1. (010)-oriented Al1 Pt5 surface (Cmmm), 11.7 Å slab: DFT (r2SCAN) average nearest-neighbor distance 2.671 Å, film thickness t from the outermost nuclear positions 9.556 Å, shortest interatomic contact 2.625 Å